Task: estimate the DFT-r2SCAN result for IrNiCuAl (F-43m, #216).
Answer: lowest optical-branch frequency at the BZ center (negative for an imaginary mode) 174.6 cm⁻¹

Task: estimate the DFT-r2SCAN result for Cd5HgTe6 (P3m1, #156).
Answer: lowest optical-branch frequency at the BZ center (negative for an imaginary mode) 16.66 cm⁻¹, mean phonon thermal conductivity κph at a temperature of 300 K 2.132 W m⁻¹ K⁻¹, phonon thermal conductivity κph in the plane normal to c at 300 K 2.277 W m⁻¹ K⁻¹ and Tr(κL)/3 at 300 K with zero isotopic mass variance 2.152 W m⁻¹ K⁻¹

Q: What does DFT-HSE06 give for Cd2LaS3 (P-3m1)?
A: The lowest optical-branch frequency at the BZ center (negative for an imaginary mode) is 54.32 cm⁻¹.

Task: estimate the DFT-r2SCAN result for ordered Zr2.5Ti0.5Sn (I4/mmm, #139) (+3% shear deformation between [001] and [110]).
Answer: lowest optical-branch frequency at the BZ center (negative for an imaginary mode) 40.23 cm⁻¹

Q: What does MACE-MPA-0 (machine-learned potential) give for Ni3S2 (R32, #155)?
A: The lowest optical-branch frequency at the BZ center (negative for an imaginary mode) is 147.1 cm⁻¹.

Q: What does DFT-PBEsol give for BaPt2P4 (Immm)?
A: The lowest optical-branch frequency at the BZ center (negative for an imaginary mode) is 55.41 cm⁻¹, the electron-phonon coupling strength λ is 0.271 and the conduction-electron mean free path at 300 K is 13.74 nm.

Q: What does DFT (LDA) give for ScZrRuIr (F-43m, #216)?
A: The lowest optical-branch frequency at the BZ center (negative for an imaginary mode) is 165.9 cm⁻¹.

Q: What does DFT-PBEsol give for AlBN2 (P-4m2, #115)?
A: The lowest optical-branch frequency at the BZ center (negative for an imaginary mode) is 423.4 cm⁻¹, the mean phonon thermal conductivity κph at a temperature of 300 K is 112.4 W m⁻¹ K⁻¹, the phonon thermal conductivity κph in the plane normal to c at 300 K is 120.6 W m⁻¹ K⁻¹ and the Tr(κL)/3 at 300 K with zero isotopic mass variance is 115.1 W m⁻¹ K⁻¹.

Task: estimate the DFT-PBEsol result for AgCu2PS4 (Pmn21) (+1.6% uniaxial strain along [010]).
Answer: lowest optical-branch frequency at the BZ center (negative for an imaginary mode) 42.97 cm⁻¹

Q: What does DFT-r2SCAN give for Sr2CdBi2 (Cmc21)?
A: The lowest optical-branch frequency at the BZ center (negative for an imaginary mode) is 41.62 cm⁻¹.

Q: What does DFT-r2SCAN give for Sn2PbSi5 (P-42m, #111) (-2.25% [001] uniaxial strain, lateral dimensions fixed)?
A: The lowest optical-branch frequency at the BZ center (negative for an imaginary mode) is 57.36 cm⁻¹.

Task: estimate the PET-OMat-S (machine-learned potential) result for YZnGa (P63mc) (at 4 GPa).
Answer: lowest optical-branch frequency at the BZ center (negative for an imaginary mode) 120.5 cm⁻¹